{"compound": "Rh2PdPt3 intermetallic", "space_group": "P4/mmm", "method": "DFT-r2SCAN", "interband ε2 (0.5 eV)": 246, "interband ε2 (0.75 eV)": 119, "interband ε2 (1 eV)": 61, "interband ε2 (1.25 eV)": 40, "interband ε2 (1.5 eV)": 32, "interband ε2 (2 eV)": 23}
{"compound": "SrPt4Bi12 intermetallic", "space_group": "Im-3", "method": "r²SCAN+rVV10", "interband ε2 (0.5 eV)": 99, "interband ε2 (0.75 eV)": 47, "interband ε2 (1 eV)": 31, "interband ε2 (1.25 eV)": 35, "interband ε2 (1.5 eV)": 35, "interband ε2 (2 eV)": 23}
{"compound": "SrCu2Au4 intermetallic", "space_group": "I4/mmm", "method": "DFT-r2SCAN", "interband ε2 (3 eV)": 8.1, "interband ε2 (5 eV)": 5.0}
{"compound": "layered perovskite Na2Eu2Ti3O10", "method": "DFT-r2SCAN", "interband ε2 (0.5 eV)": 7.8, "interband ε2 (0.75 eV)": 3.3, "interband ε2 (1 eV)": 1.3, "interband ε2 (1.25 eV)": 1.6, "interband ε2 (1.5 eV)": 2.1, "interband ε2 (2 eV)": 0.64}
{"compound": "Hf4Ga3", "space_group": "P6/mmm", "method": "DFT-r2SCAN", "interband ε2 (3 eV)": 16, "interband ε2 (5 eV)": 14}
{"compound": "La3Co2Sn7 intermetallic", "space_group": "Cmmm", "method": "DFT-r2SCAN", "interband ε2 (3 eV)": 16, "interband ε2 (5 eV)": 9.1}
{"compound": "calcium scandium silicide CaScSi2", "space_group": "Amm2", "method": "DFT-r2SCAN", "interband ε2 (3 eV)": 15, "interband ε2 (5 eV)": 8.8}
{"compound": "Eu2Tc2O7", "space_group": "Fd-3m", "method": "DFT-r2SCAN", "interband ε2 (0.5 eV)": 9.4, "interband ε2 (0.75 eV)": 4.7, "interband ε2 (1 eV)": 2.4, "interband ε2 (1.25 eV)": 1.1, "interband ε2 (1.5 eV)": 2.3, "interband ε2 (2 eV)": 1.7}
{"compound": "CaCuZnGa2 intermetallic", "space_group": "I-4m2", "method": "DFT-r2SCAN", "interband ε2 (3 eV)": 10, "interband ε2 (5 eV)": 6.6}
{"compound": "Ba4ONF2", "space_group": "P2/m", "method": "DFT-r2SCAN", "interband ε2 (3 eV)": 1.5, "interband ε2 (5 eV)": 3.1}
{"compound": "Ba2Mg4AgIn3", "space_group": "P-4m2", "method": "DFT-r2SCAN", "interband ε2 (0.5 eV)": 69, "interband ε2 (0.75 eV)": 44, "interband ε2 (1 eV)": 34, "interband ε2 (1.25 eV)": 24, "interband ε2 (1.5 eV)": 16, "interband ε2 (2 eV)": 11}
{"compound": "PdPtCu4", "space_group": "F-43m", "method": "DFT-r2SCAN", "interband ε2 (3 eV)": 11, "interband ε2 (5 eV)": 3.9}
{"compound": "La4AsP2O", "space_group": "Cmcm", "method": "r²SCAN+rVV10", "interband ε2 (0.5 eV)": 13, "interband ε2 (0.75 eV)": 6.9, "interband ε2 (1 eV)": 2.5, "interband ε2 (1.25 eV)": 2.9, "interband ε2 (1.5 eV)": 2.8, "interband ε2 (2 eV)": 5.6}
{"compound": "HfCoZnAl intermetallic", "space_group": "F-43m", "method": "DFT-r2SCAN", "interband ε2 (0.5 eV)": 42, "interband ε2 (0.75 eV)": 21, "interband ε2 (1 eV)": 24, "interband ε2 (1.25 eV)": 41, "interband ε2 (1.5 eV)": 37, "interband ε2 (2 eV)": 20}
{"compound": "La2Pd3Al4Sn intermetallic", "space_group": "P-4m2", "method": "DFT-r2SCAN", "interband ε2 (0.5 eV)": 71, "interband ε2 (0.75 eV)": 51, "interband ε2 (1 eV)": 25, "interband ε2 (1.25 eV)": 19, "interband ε2 (1.5 eV)": 16, "interband ε2 (2 eV)": 19}
{"compound": "LaScMgSn2 intermetallic", "space_group": "I-4m2", "method": "DFT-r2SCAN", "interband ε2 (3 eV)": 12, "interband ε2 (5 eV)": 7.9}
{"compound": "K3LiZn2F9", "space_group": "P-3m1", "method": "DFT-r2SCAN", "interband ε2 (0.5 eV)": 12, "interband ε2 (0.75 eV)": 4.7, "interband ε2 (1 eV)": 2.3, "interband ε2 (1.25 eV)": 1.2, "interband ε2 (1.5 eV)": 0.90, "interband ε2 (2 eV)": 0.20}
{"compound": "Ni2RuPdAl4 intermetallic", "space_group": "R-3m", "method": "DFT-r2SCAN", "interband ε2 (3 eV)": 7.9, "interband ε2 (5 eV)": 7.0}
{"compound": "niobium cobalt boride Nb3CoB7", "space_group": "Cmcm", "method": "DFT-r2SCAN", "interband ε2 (0.5 eV)": 89, "interband ε2 (0.75 eV)": 62, "interband ε2 (1 eV)": 47, "interband ε2 (1.25 eV)": 41, "interband ε2 (1.5 eV)": 35, "interband ε2 (2 eV)": 25}
{"compound": "Mg3Al intermetallic", "space_group": "I4/mmm", "method": "DFT-r2SCAN", "interband ε2 (0.5 eV)": 56, "interband ε2 (0.75 eV)": 58, "interband ε2 (1 eV)": 61, "interband ε2 (1.25 eV)": 56, "interband ε2 (1.5 eV)": 31, "interband ε2 (2 eV)": 14}
{"compound": "magnesium platinum germanide Mg8PtGe2", "space_group": "C2/m", "method": "DFT-r2SCAN", "interband ε2 (0.5 eV)": 41, "interband ε2 (0.75 eV)": 28, "interband ε2 (1 eV)": 29, "interband ε2 (1.25 eV)": 40, "interband ε2 (1.5 eV)": 36, "interband ε2 (2 eV)": 29}
{"compound": "Zr6C3O2N", "space_group": "C2/m", "method": "DFT-r2SCAN", "interband ε2 (0.5 eV)": 88, "interband ε2 (0.75 eV)": 58, "interband ε2 (1 eV)": 21, "interband ε2 (1.25 eV)": 13, "interband ε2 (1.5 eV)": 13, "interband ε2 (2 eV)": 7.1}
{"compound": "Nb3Pd2Cu intermetallic", "space_group": "P4/mmm", "method": "DFT-r2SCAN", "interband ε2 (3 eV)": 16, "interband ε2 (5 eV)": 9.8}
{"compound": "Sr2RhIr3Si4", "space_group": "P-4m2", "method": "DFT-r2SCAN", "interband ε2 (0.5 eV)": 59, "interband ε2 (0.75 eV)": 51, "interband ε2 (1 eV)": 42, "interband ε2 (1.25 eV)": 34, "interband ε2 (1.5 eV)": 24, "interband ε2 (2 eV)": 11}
{"compound": "ScHfCu4 intermetallic", "space_group": "F-43m", "method": "DFT-r2SCAN", "interband ε2 (0.5 eV)": 64, "interband ε2 (0.75 eV)": 51, "interband ε2 (1 eV)": 31, "interband ε2 (1.25 eV)": 25, "interband ε2 (1.5 eV)": 20, "interband ε2 (2 eV)": 16}
{"compound": "SrNiSn4 intermetallic", "space_group": "Cmcm", "method": "DFT-r2SCAN", "interband ε2 (0.5 eV)": 112, "interband ε2 (0.75 eV)": 68, "interband ε2 (1 eV)": 46, "interband ε2 (1.25 eV)": 37, "interband ε2 (1.5 eV)": 32, "interband ε2 (2 eV)": 20}
{"compound": "In5Bi6", "space_group": "Immm", "method": "r²SCAN+rVV10", "interband ε2 (3 eV)": 13, "interband ε2 (5 eV)": 3.0}
{"compound": "nickel(II) sulfide (NiS)", "space_group": "P42/mnm", "method": "DFT-r2SCAN", "interband ε2 (3 eV)": 4.8, "interband ε2 (5 eV)": 3.9}
{"compound": "Mg6ZnGa intermetallic", "space_group": "I4/mmm", "method": "DFT-r2SCAN", "interband ε2 (0.5 eV)": 85, "interband ε2 (0.75 eV)": 71, "interband ε2 (1 eV)": 66, "interband ε2 (1.25 eV)": 51, "interband ε2 (1.5 eV)": 27, "interband ε2 (2 eV)": 13}
{"compound": "Ba4Ag2Au5 intermetallic", "space_group": "P2/m", "method": "DFT-r2SCAN", "interband ε2 (0.5 eV)": 54, "interband ε2 (0.75 eV)": 28, "interband ε2 (1 eV)": 19, "interband ε2 (1.25 eV)": 17, "interband ε2 (1.5 eV)": 15, "interband ε2 (2 eV)": 12}
{"compound": "hafnium chromium boride Hf2CrB6", "space_group": "P6/mmm", "method": "DFT-r2SCAN", "interband ε2 (3 eV)": 14, "interband ε2 (5 eV)": 9.9}
{"compound": "TaNb8 intermetallic", "space_group": "I4/mmm", "method": "DFT-r2SCAN", "interband ε2 (0.5 eV)": 15, "interband ε2 (0.75 eV)": 7.0, "interband ε2 (1 eV)": 7.7, "interband ε2 (1.25 eV)": 10, "interband ε2 (1.5 eV)": 13, "interband ε2 (2 eV)": 16}